First-principles data

Formula, Symmetry, Theory, min. optical phonon freq. at Γ (imag. as negative) [cm-1]
Ba2CaMoO6, "C2/m, #12", PBEsol, 31.98